We ran ωB97X-D3(BJ) on gaseous AsHCl2 (name: dichloroarsine) and found that its d(As–H) is 1.521 angstrom, its central atom–ligand distance d(As–Cl) is 2.166 angstrom, its Cl–As–Cl interatomic angle is 100 ° and its Cl–As–H valence angle is 94 °.